{"compound": "Cs2BaCd2Se4", "space_group": "C2/m, #12", "method": "DFT-PBEsol", "bulk modulus [GPa]": 20}
{"compound": "KRbSnI6", "space_group": "Pc, #7", "method": "MACE-MPA-0 (machine-learned potential)", "bulk modulus [GPa]": 8}